Calculated properties

## In5CoCe in P4/mmm
DFT-r2SCAN results
elastic constant C33: 127 GPa
elastic constant C44: 37.9 GPa
elastic constant C66: 43.6 GPa

## ω-WB2
RPBE results
elastic constant C33: 658 GPa
elastic constant C44: 218 GPa
elastic constant C66: 216 GPa